Compound; Space group; Case; Method; Result
CaIr2Zn4; I4/mmm; neutral Ir vacancy, 28-atom cell; r²SCAN+SOC; electronic DOS in a window of about ±0.4 eV centered on the Fermi energy 0.495 states/eV per atom
IrNi3Y2Ge4; No. 115; neutral Ge on the Ni site (4-fold site), 30-atom supercell; HISS; electronic DOS in a window of about ±0.4 eV centered on the Fermi energy 0.300 states/eV per atom
TiCo2Pt; P4/mmm; neutral Pt vacancy, 32-atom cell; r²SCAN+rVV10; "electronic DOS in a window of about ±0.4 eV centered on the Fermi energy 0.562 states/eV per atom; spin polarisation in the vicinity of the Fermi level -78.27 %; net spin magnetic moment per cell 14.23 Bohr magnetons; highest spin magnetic moment among all atomic sites 1.381 Bohr magnetons"
Hf2RuRh; Fm-3m; Ag substituting for Rh, 1 in 8; AM05; electronic DOS in a window of about ±0.4 eV centered on the Fermi energy 0.715 states/eV per atom
InNi2La; No. 51; -; AM05; electronic DOS in a window of about ±0.4 eV centered on the Fermi energy 0.682 states/eV per atom
AuTeH; No. 2; neutral vacant H site, 36-atom supercell; rVV10; electronic DOS in a window of about ±0.4 eV centered on the Fermi energy 0.182 states/eV per atom
Zr2MoB6; P6/mmm; neutral B interstitial, 27-atom cell; optB86b-vdW; electronic DOS in a window of about ±0.4 eV centered on the Fermi energy 0.331 states/eV per atom
InPdCa; No. 157; -; r2SCAN; electronic DOS in a window of about ±0.4 eV centered on the Fermi energy 0.467 states/eV per atom